Calculated properties

DFT (PBEsol) run on Y₃AgO₆ (space group P2/m, #10), using the La₃AgO₆ cell parameters finished: lowest optical phonon at the zone centre (negative if imaginary) = -124.3 cm⁻¹
r2SCAN meta-GGA run on In₃Al₄P₄As₃ (space group R3m, #160), 1 GPa finished: lowest optical phonon at the zone centre (negative if imaginary) = 34.30 cm⁻¹
r2SCAN+rVV10 run on SnS₂ (space group R3̄m, #166), using the ZrS₂ cell parameters finished: lowest optical phonon at the zone centre (negative if imaginary) = 200.6 cm⁻¹
r2SCAN+rVV10 run on Mo₂SSeTe₂ (space group R3m, #160), +2.4% (0001) biaxial strain finished: lowest optical phonon at the zone centre (negative if imaginary) = 26.63 cm⁻¹